G-phase Sc6Ni16Ge7: theory against experiment

Lattice constant a: calculated: PBE 11.63 Å | expt.: 11.663 Å (Mg6Cu16Si7 type); 11.6 Å (Mg6Cu16Si7 type)